Relaxed structures from a DFT study of interstitial Ti at the 30° Shockley partial in Ge (Fd-3m)

They can include metastable forms and reference structures, such as a clean host or a free molecule. Learned potentials proposed many of the starting structures, and made any amorphous part.

The defect in the dipole's cell (Ge576Ti, charge -2), relaxed in r2SCAN:
577
Lattice="21.4749 -19.7064 0.976 20.3655 19.7064 -0.8394 0 0 16.0607" pbc="T T T"
Ge 12.516 9.441 -0.339
Ge 28.771 10.241 -0.278
Ge 17.222 6.146 -0.158
Ge 26.486 6.96 -0.199
Ge 26.469 9.408 -0.197
Ge 14.859 10.247 -0.196
Ge 14.894 12.716 -0.154
Ge 17.274 3.687 -0.094
Ge 24.181 6.137 -0.143
Ge 19.543 6.959 -0.131
Ge 19.528 9.418 -0.135
Ge 21.848 10.234 -0.136
Ge 21.862 12.692 -0.098
Ge 17.238 13.523 -0.094
Ge 24.176 13.512 -0.133
Ge 24.222 15.97 -0.06
Ge 17.33 15.983 0.007
Ge 19.66 16.81 0.006
Ge 15.191 0.407 0.071
Ge 12.929 -0.431 0.16
Ge 31.406 -3.477 0.298
Ge 12.966 -2.903 0.29
Ge 10.745 -6.308 0.463
Ge 31.602 -5.975 0.507
Ge 10.741 -3.901 0.464
Ge 8.412 -7.034 0.589
Ge 6.154 -2.896 0.711
Ge 6.209 -0.41 0.883
Ge 3.955 0.431 0.985
Ge 34.334 -2.885 1.089
Ge 41.305 -0.423 1.128
Ge 39.016 0.416 1.196
Ge 4.236 2.89 1.197
Ge 6.603 3.695 1.271
Ge 34.465 -0.414 1.383
Ge 6.651 6.165 1.357
Ge 34.56 3.726 1.503
Ge 34.572 6.173 1.542
Ge 8.999 6.962 1.568
Ge 11.353 10.325 1.624
Ge 32.256 2.914 1.706
Ge 13.709 6.144 1.746
Ge 29.954 6.99 1.669
Ge 29.941 9.431 1.697
Ge 9.601 -0.654 1.8
Ge 11.434 2.813 1.751
Ge 13.75 3.677 1.836
Ge 27.696 3.7 1.837
Ge 27.657 6.151 1.795
Ge 16.039 6.963 1.834
Ge 16.033 9.426 1.823
Ge 25.313 10.225 1.822
Ge 29.958 -0.355 1.886
Ge 18.45 2.862 1.936
Ge 25.403 2.864 1.905
Ge 20.761 3.68 1.935
Ge 20.708 6.136 1.884
Ge 23.021 6.954 1.869
Ge 23.002 9.408 1.866
Ge 18.363 10.24 1.872
Ge 18.391 12.701 1.914
Ge 25.318 12.674 1.853
Ge 20.716 13.519 1.923
Ge 23.227 -0.419 2.033
Ge 25.527 0.408 1.983
Ge 20.786 15.978 2.009
Ge 23.1 16.808 1.974
Ge 16.274 -0.421 2.131
Ge 11.747 0.387 2.142
Ge 18.572 0.407 2.081
Ge 18.766 -16.819 2.2
Ge 21.086 -15.991 2.173
Ge 21.132 -13.534 2.246
Ge 21.029 -3.696 2.186
Ge 27.737 -3.743 2.181
Ge 16.404 -2.878 2.218
Ge 23.332 -2.875 2.175
Ge 16.514 -12.707 2.309
Ge 23.456 -12.716 2.257
Ge 16.512 -10.255 2.331
Ge 23.462 -10.258 2.283
Ge 18.822 -9.43 2.287
Ge 25.787 -9.446 2.326
Ge 18.795 -6.975 2.271
Ge 25.76 -6.988 2.3
Ge 14.165 -6.173 2.348
Ge 21.105 -6.152 2.252
Ge 14.117 -3.718 2.294
Ge 29.896 -2.799 2.263
Ti 32.231 -2.113 2.255
Ge 28.085 -6.174 2.367
Ge 9.585 -3.012 2.438
Ge 32.241 0.532 2.374
Ge 30.501 -10.253 2.489
Ge 11.891 -9.472 2.458
Ge 11.877 -7.032 2.482
Ge 32.843 -6.879 2.544
Ge 7.259 -6.223 2.617
Ge 7.285 -3.783 2.663
Ge 35.222 -6.135 2.824
Ge 7.58 0.379 2.805
Ge 2.843 -0.425 2.987
Ge 35.491 -3.685 3.061
Ge 37.792 -2.894 3.068
Ge 0.559 0.417 3.054
Ge 37.928 -0.427 3.219
Ge 35.672 0.431 3.347
Ge 7.802 2.832 3.259
Ge 35.717 2.901 3.474
Ge 10.175 6.093 3.612
Ge 33.424 6.991 3.568
Ge 10.17 3.594 3.684
Ge 31.097 3.831 3.678
Ge 31.095 6.247 3.679
Ge 12.508 6.96 3.721
Ge 12.516 9.449 3.669
Ge 28.787 10.225 3.734
Ge 28.849 2.883 3.844
Ge 26.499 6.964 3.814
Ge 26.475 9.414 3.816
Ge 14.862 10.244 3.823
Ge 14.943 2.858 3.886
Ge 21.939 2.86 3.949
Ge 17.264 3.68 3.923
Ge 24.242 3.681 3.915
Ge 17.213 6.14 3.858
Ge 24.193 6.136 3.87
Ge 19.536 6.957 3.885
Ge 19.527 9.416 3.879
Ge 21.847 10.235 3.879
Ge 14.895 12.713 3.862
Ge 21.87 12.694 3.917
Ge 17.241 13.518 3.935
Ge 24.187 13.514 3.881
Ge 26.626 -0.416 4.036
Ge 22.074 0.406 4.044
Ge 28.901 0.418 3.951
Ge 24.243 15.974 3.952
Ge 19.777 -0.417 4.075
Ge 15.062 0.404 4.119
Ge 17.396 15.973 4.087
Ge 19.699 16.807 4.068
Ge 22.224 -16.817 4.173
Ge 17.651 -15.975 4.238
Ge 24.562 -15.985 4.19
Ge 17.572 -3.701 4.224
Ge 24.481 -3.696 4.226
Ge 19.869 -2.873 4.187
Ge 26.78 -2.869 4.246
Ge 12.758 -0.459 4.237
Ge 17.672 -13.523 4.298
Ge 24.622 -13.523 4.267
Ge 19.985 -12.703 4.264
Ge 26.962 -12.705 4.331
Ge 19.984 -10.247 4.291
Ge 26.99 -10.233 4.346
Ge 15.357 -9.435 4.35
Ge 22.301 -9.43 4.288
Ge 15.334 -6.984 4.341
Ge 22.272 -6.973 4.27
Ge 17.636 -6.156 4.281
Ge 24.588 -6.154 4.293
Ge 12.963 -2.906 4.311
Ge 13.061 -10.282 4.431
Ge 29.356 -6.912 4.413
Ge 31.928 -3.619 4.386
Ge 29.332 -9.402 4.465
Ge 10.697 -6.181 4.487
Ge 10.68 -3.717 4.495
Ge 8.407 -7.033 4.604
Ge 31.723 -6.083 4.557
Ge 6.198 -2.926 4.716
Ge 6.407 -0.458 4.828
Ge 4.107 0.41 4.95
Ge 32.311 0.584 4.957
Ge 34.241 -2.906 5.059
Ge 41.258 -0.425 5.198
Ge 4.258 2.881 5.201
Ge 34.48 -0.444 5.307
Ge 38.975 0.421 5.28
Ge 6.616 3.684 5.267
Ge 6.659 6.156 5.362
Ge 34.582 3.767 5.494
Ge 32.291 2.955 5.594
Ge 34.584 6.203 5.556
Ge 9.003 6.954 5.579
Ge 29.953 6.99 5.726
Ge 29.942 9.431 5.733
Ge 11.359 10.275 5.664
Ge 11.399 2.797 5.782
Ge 27.691 3.702 5.848
Ge 13.695 6.134 5.765
Ge 27.653 6.152 5.818
Ge 16.033 9.416 5.839
Ge 25.311 10.222 5.837
Ge 30.242 -0.411 5.875
Ge 18.453 2.864 5.946
Ge 25.399 2.862 5.931
Ge 13.729 3.661 5.854
Ge 20.763 3.682 5.946
Ge 20.709 6.137 5.895
Ge 16.031 6.951 5.852
Ge 23.022 6.953 5.878
Ge 23.001 9.406 5.879
Ge 18.365 10.229 5.89
Ge 18.397 12.689 5.933
Ge 25.312 12.67 5.875
Ge 20.724 13.514 5.94
Ge 25.499 0.407 6.045
Ge 20.825 15.971 6.046
Ge 23.133 16.809 5.998
Ge 16.309 -0.422 6.093
Ge 23.205 -0.419 6.084
Ge 18.597 0.409 6.06
Ge 18.767 -16.814 6.233
Ge 21.088 -15.982 6.2
Ge 21.021 -3.695 6.214
Ge 28.14 -3.66 6.225
Ge 16.405 -2.879 6.221
Ge 23.32 -2.874 6.212
Ge 21.135 -13.524 6.265
Ge 16.525 -12.693 6.32
Ge 23.46 -12.7 6.276
Ge 16.517 -10.244 6.348
Ge 23.479 -10.24 6.297
Ge 18.826 -9.425 6.304
Ge 25.809 -9.421 6.341
Ge 18.795 -6.971 6.292
Ge 25.8 -6.956 6.308
Ge 21.104 -6.151 6.272
Ge 14.121 -3.722 6.312
Ge 30.522 -2.847 6.256
Ge 11.57 0.362 6.263
Ge 11.891 -9.477 6.443
Ge 11.881 -7.039 6.443
Ge 14.169 -6.176 6.354
Ge 28.133 -6.125 6.38
Ge 30.499 -10.263 6.507
Ge 32.862 -6.952 6.604
Ge 7.251 -6.23 6.638
Ge 9.55 -3.001 6.587
Ge 7.261 -3.792 6.712
Ge 35.215 -6.159 6.849
Ge 2.916 -0.422 6.95
Ge 7.392 0.415 6.93
Ge 0.632 0.419 7.031
Ge 35.373 -3.697 7.052
Ge 37.697 -2.888 7.069
Ge 9.528 -0.648 7.262
Ge 37.771 -0.413 7.271
Ge 7.763 2.851 7.294
Ge 35.463 0.452 7.388
Ge 35.663 2.914 7.49
Ge 10.164 6.093 7.635
Ge 33.425 7.003 7.585
Ge 10.149 3.598 7.71
Ge 31.154 3.683 7.681
Ge 31.134 6.147 7.692
Ge 12.505 6.942 7.749
Ge 12.52 9.422 7.7
Ge 28.771 10.239 7.746
Ge 28.863 2.878 7.841
Ge 26.487 6.961 7.829
Ge 26.469 9.409 7.831
Ge 14.862 10.233 7.839
Ge 29.06 0.428 7.899
Ge 14.955 2.86 7.897
Ge 17.271 3.687 7.935
Ge 24.23 3.684 7.929
Ge 17.22 6.144 7.874
Ge 24.181 6.137 7.885
Ge 19.542 6.957 7.9
Ge 19.529 9.414 7.899
Ge 21.849 10.231 7.896
Ge 14.897 12.7 7.878
Ge 21.865 12.688 7.938
Ge 17.238 13.516 7.943
Ge 24.178 13.513 7.9
Ge 26.749 -0.415 8.018
Ge 21.927 2.861 7.965
Ge 24.239 15.968 7.984
Ge 19.724 -0.417 8.101
Ge 15.187 0.409 8.098
Ge 22.021 0.406 8.067
Ge 17.346 15.975 8.075
Ge 19.672 16.807 8.065
Ge 22.242 -16.815 8.185
Ge 24.577 -15.987 8.197
Ge 17.552 -3.697 8.24
Ge 24.564 -3.688 8.203
Ge 19.844 -2.872 8.201
Ge 26.9 -2.868 8.202
Ge 12.926 -0.43 8.188
Ge 17.62 -15.983 8.258
Ge 17.66 -13.527 8.316
Ge 24.628 -13.525 8.276
Ge 19.978 -12.705 8.282
Ge 26.967 -12.716 8.341
Ge 19.989 -10.247 8.305
Ge 22.308 -9.425 8.302
Ge 22.288 -6.966 8.28
Ge 17.622 -6.153 8.297
Ge 24.611 -6.147 8.298
Ge 12.96 -2.902 8.317
Ge 26.988 -10.243 8.361
Ge 15.351 -9.437 8.367
Ge 15.321 -6.986 8.359
Ge 29.333 -6.934 8.425
Ge 31.686 -3.582 8.432
Ge 13.043 -10.257 8.45
Ge 29.325 -9.419 8.485
Ge 10.745 -6.309 8.491
Ge 10.738 -3.902 8.491
Ge 8.412 -7.035 8.616
Ge 31.673 -6.076 8.551
Ge 6.166 -2.897 8.749
Ge 6.213 -0.412 8.916
Ge 34.065 -2.85 8.979
Ge 3.96 0.43 9.018
Ge 41.31 -0.425 9.165
Ge 39.023 0.416 9.233
Ge 4.237 2.888 9.229
Ge 6.601 3.692 9.303
Ge 34.283 -0.397 9.402
Ge 6.648 6.159 9.389
Ge 34.559 3.76 9.536
Ge 34.579 6.198 9.574
Ge 8.995 6.951 9.602
Ge 32.255 2.984 9.741
Ge 29.951 6.999 9.696
Ge 29.939 9.438 9.725
Ge 11.346 10.279 9.672
Ge 9.602 -0.655 9.83
Ge 11.43 2.814 9.785
Ge 13.708 6.14 9.784
Ge 27.658 6.15 9.819
Ge 25.314 10.228 9.849
Ge 25.404 2.864 9.929
Ge 13.748 3.674 9.87
Ge 27.699 3.696 9.855
Ge 20.706 6.136 9.914
Ge 16.039 6.958 9.868
Ge 23.02 6.954 9.896
Ge 16.033 9.42 9.858
Ge 23.004 9.407 9.896
Ge 18.363 10.235 9.906
Ge 25.32 12.675 9.884
Ge 30.082 -0.395 9.998
Ge 25.524 0.409 10.001
Ge 18.446 2.863 9.965
Ge 20.757 3.681 9.963
Ge 18.386 12.695 9.95
Ge 20.714 13.515 9.957
Ge 23.107 16.806 10.014
Ge 23.226 -0.418 10.057
Ge 18.567 0.409 10.108
Ge 20.794 15.973 10.055
Ge 18.769 -16.819 10.236
Ge 21.089 -15.987 10.207
Ge 21.035 -3.694 10.199
Ge 16.392 -2.876 10.245
Ge 23.341 -2.874 10.177
Ge 16.269 -0.419 10.159
Ge 11.747 0.387 10.172
Ge 21.137 -13.529 10.276
Ge 16.519 -12.694 10.34
Ge 23.462 -12.708 10.287
Ge 23.475 -10.247 10.312
Ge 18.826 -9.425 10.315
Ge 18.797 -6.971 10.298
Ge 25.79 -6.965 10.324
Ge 21.107 -6.15 10.276
Ge 14.108 -3.716 10.322
Ge 28.066 -3.674 10.273
Ge 16.517 -10.245 10.362
Ge 25.803 -9.429 10.356
Ge 14.162 -6.171 10.377
Ge 28.118 -6.138 10.4
Ge 30.395 -2.821 10.36
Ge 32.239 0.626 10.378
Ge 30.491 -10.269 10.526
Ge 11.889 -9.468 10.488
Ge 11.875 -7.03 10.513
Ge 9.592 -3.013 10.471
Ge 32.84 -6.941 10.604
Ge 7.263 -6.226 10.647
Ge 7.296 -3.786 10.698
Ge 35.194 -6.165 10.846
Ge 7.582 0.378 10.837
Ge 35.232 -3.7 10.993
Ge 37.616 -2.903 11.041
Ge 2.848 -0.426 11.018
Ge 0.566 0.416 11.084
Ge 37.899 -0.442 11.231
Ge 35.636 0.389 11.333
Ge 7.801 2.83 11.29
Ge 35.694 2.875 11.491
Ge 10.173 6.088 11.646
Ge 33.421 7.002 11.599
Ge 10.167 3.592 11.721
Ge 31.089 3.871 11.711
Ge 31.085 6.277 11.716
Ge 12.509 9.441 11.718
Ge 12.506 6.953 11.762
Ge 26.494 6.973 11.833
Ge 26.474 9.42 11.842
Ge 28.788 10.225 11.767
Ge 14.941 2.857 11.92
Ge 28.849 2.894 11.861
Ge 24.237 3.684 11.936
Ge 17.214 6.139 11.892
Ge 24.191 6.138 11.897
Ge 19.537 6.955 11.916
Ge 19.529 9.414 11.911
Ge 14.853 10.243 11.852
Ge 21.849 10.233 11.909
Ge 14.874 12.713 11.893
Ge 21.871 12.691 11.947
Ge 24.189 13.513 11.911
Ge 28.872 0.427 11.962
Ge 21.935 2.862 11.974
Ge 17.264 3.68 11.956
Ge 17.219 13.52 11.959
Ge 24.253 15.972 11.985
Ge 19.77 -0.415 12.099
Ge 26.605 -0.411 12.056
Ge 22.065 0.408 12.063
Ge 17.287 15.981 12.068
Ge 19.627 16.806 12.066
Ge 22.224 -16.818 12.204
Ge 24.56 -15.987 12.221
Ge 17.564 -3.7 12.243
Ge 24.488 -3.7 12.205
Ge 19.858 -2.872 12.196
Ge 26.785 -2.864 12.204
Ge 15.062 0.404 12.151
Ge 17.631 -15.988 12.266
Ge 17.665 -13.532 12.327
Ge 24.618 -13.526 12.298
Ge 19.979 -12.708 12.293
Ge 19.982 -10.251 12.318
Ge 22.3 -9.432 12.315
Ge 22.271 -6.974 12.293
Ge 17.635 -6.154 12.308
Ge 24.588 -6.157 12.31
Ge 12.965 -2.904 12.345
Ge 12.758 -0.457 12.27
Ge 26.956 -12.712 12.362
Ge 26.98 -10.242 12.379
Ge 15.357 -9.43 12.379
Ge 15.334 -6.98 12.371
Ge 29.323 -6.94 12.44
Ge 13.06 -10.274 12.463
Ge 29.318 -9.423 12.503
Ge 10.698 -6.179 12.519
Ge 10.684 -3.716 12.53
Ge 31.637 -3.587 12.463
Ge 8.409 -7.033 12.637
Ge 31.662 -6.079 12.563
Ge 6.205 -2.928 12.749
Ge 6.409 -0.46 12.859
Ge 32.285 0.61 12.946
Ge 34.037 -2.872 13.005
Ge 4.108 0.409 12.98
Ge 41.249 -0.429 13.214
Ge 4.257 2.879 13.231
Ge 34.429 -0.438 13.306
Ge 38.965 0.406 13.29
Ge 6.614 3.683 13.298
Ge 6.656 6.154 13.393
Ge 34.572 3.761 13.515
Ge 32.276 2.964 13.617
Ge 34.582 6.198 13.581
Ge 9 6.952 13.612
Ge 11.336 10.303 13.694
Ge 11.401 2.797 13.815
Ge 13.697 6.132 13.8
Ge 27.645 6.172 13.836
Ge 29.95 6.998 13.768
Ge 29.942 9.437 13.771
Ge 30.196 -0.373 13.885
Ge 13.73 3.659 13.89
Ge 27.676 3.73 13.853
Ge 20.71 6.136 13.926
Ge 16.031 6.956 13.883
Ge 23.023 6.952 13.908
Ge 16.03 9.422 13.868
Ge 23.002 9.405 13.91
Ge 18.362 10.235 13.916
Ge 25.313 10.22 13.867
Ge 25.314 12.669 13.905
Ge 18.455 2.862 13.977
Ge 25.391 2.872 13.951
Ge 20.764 3.68 13.976
Ge 18.391 12.696 13.955
Ge 20.718 13.517 13.963
Ge 20.792 15.976 14.042
Ge 23.111 16.809 14.009
Ge 16.311 -0.423 14.125
Ge 23.188 -0.416 14.102
Ge 18.599 0.408 14.091
Ge 25.476 0.418 14.061
Ge 21.079 -15.989 14.226
Ge 21.004 -3.698 14.215
Ge 27.963 -3.681 14.226
Ge 23.294 -2.873 14.188
Ge 18.757 -16.826 14.253
Ge 21.128 -13.532 14.294
Ge 16.521 -12.695 14.348
Ge 23.452 -12.708 14.305
Ge 23.466 -10.249 14.327
Ge 18.824 -9.427 14.332
Ge 18.792 -6.973 14.319
Ge 25.773 -6.97 14.336
Ge 21.101 -6.153 14.296
Ge 14.126 -3.72 14.345
Ge 16.412 -2.879 14.252
Ge 30.245 -2.815 14.299
Ge 11.572 0.363 14.297
Ge 16.515 -10.246 14.376
Ge 25.794 -9.432 14.372
Ge 14.171 -6.174 14.386
Ge 28.097 -6.14 14.405
Ge 30.488 -10.268 14.543
Ge 11.892 -9.474 14.477
Ge 11.882 -7.037 14.476
Ge 32.809 -6.908 14.642
Ge 9.553 -3.001 14.621
Ge 7.252 -6.231 14.67
Ge 7.265 -3.793 14.745
Ge 35.179 -6.166 14.876
Ge 35.246 -3.704 15.017
Ge 2.91 -0.422 14.975
Ge 7.392 0.416 14.961
Ge 37.606 -2.892 15.065
Ge 0.623 0.416 15.053
Ge 9.528 -0.647 15.294
Ge 37.771 -0.423 15.281
Ge 7.765 2.853 15.323
Ge 35.473 0.439 15.374
Ge 35.659 2.902 15.505
Ge 33.426 6.995 15.615
Ge 10.149 3.601 15.742
Ge 31.147 3.665 15.713
Ge 10.166 6.095 15.664
Ge 31.138 6.135 15.729
Ge 12.502 6.955 15.774
Ge 29.009 0.509 15.876
Ge 14.96 2.857 15.929
Ge 28.829 2.934 15.85
Ge 26.716 -0.396 16.034
Ge 21.93 2.859 15.996
Ge 24.232 3.684 15.961
Ge 19.726 -0.419 16.132
Ge 22.023 0.404 16.099
Ge 22.237 -16.819 16.21
Ge 24.573 -15.991 16.224
Ge 24.447 -3.693 16.207
Ge 19.858 -2.875 16.229
Ge 26.73 -2.858 16.173
Ge 17.615 -15.991 16.28
Ge 17.655 -13.534 16.343
Ge 24.622 -13.53 16.305
Ge 19.972 -12.711 16.311
Ge 19.98 -10.253 16.335
Ge 22.298 -9.433 16.332
Ge 22.273 -6.974 16.311
Ge 17.625 -6.155 16.328
Ge 24.59 -6.153 16.327
Ge 17.562 -3.698 16.27
Ge 26.961 -12.72 16.371
Ge 26.976 -10.249 16.391
Ge 15.352 -9.439 16.397
Ge 15.323 -6.988 16.39
Ge 29.309 -6.934 16.447
Ge 13.044 -10.262 16.481
Ge 29.309 -9.418 16.516
